TaNbRu5Co (No. 123), Fe-for-Co substitution, 1 in every 4 substituted by DFT (r2SCAN) => density of electronic states g(E) within roughly 0.4 eV on either side of the Fermi level 0.953 states/eV per atom, near-EF spin polarization -12.27 %, largest on-site spin moment 3.036 μ_B
BaMgAuAg (R3m), neutral Mg vacancy, 32-atom cell by DFT (PBEsol) => density of electronic states g(E) within roughly 0.4 eV on either side of the Fermi level 0.481 states/eV per atom